La₂Pt₄Cu₃ [Cmce, orthorhombic]
functional: r2SCAN with the coupling to phonons
r2SCAN Sommerfeld coefficient: 10.96 mJ/(mol K²)